{"compound": "(100)-oriented Fe3Co surface", "space_group": "P4/nmm, tetragonal", "system": "slab thickness = 4.2 Å", "method": "r2SCAN", "net magnetic moment μ [μ_B/atom]": 2.7}
{"compound": "stannite Cu2CdSiTe4", "space_group": "I-42m", "system": "Ge substituting for Cd, 1 in 4", "method": "HSE06", "remark": "doubtful: the k-mesh, or the interpolation on it, may be too coarse", "calculated width of the largest electronic gap close to EF [eV]": 0.256, "calculated energy gap between occupied and unoccupied states [eV]": 0.256}